{"formula": "non-crystalline SiO2 with 4.1 surface OH groups per square nanometer", "case": "tetrakis(dimethylamido)hafnium adsorbed on a full inhibitor layer of butylphosphonic acid (bound by BuPO3H2 + OH* → PC4H10O3* + H2O; 3.4 per nm²), less one molecule per cell,, slab cell with a surface area of 1.45 nm²", "xc": "HSE06-D3(BJ)//r²SCAN+rVV10", "remark": "not checked against measurements; one patch of a glass that a learned potential made; the slab has a lower form", "adsorption energy for molecular (undissociated) adsorption, negative if favorable [eV]": -1.38}
{"formula": "a-Si3N4 with an areal density of 4.3 per nm² for NH2 and 4.3 per nm² for NH", "case": "(cyclopentadienyl)trimethoxohafnium adsorbed on a full inhibitor layer of acetic acid (bound by AcOH + NH2* → C2H3O2* + NH3; 4.3 per nm²), slab cell with a surface area of 1.16 nm²", "xc": "ωB97M-V//r²SCAN+rVV10", "remark": "not checked against measurements; one patch of a glass that a learned potential made; the slab has a lower form", "adsorption energy for molecular (undissociated) adsorption, negative if favorable [eV]": -0.97}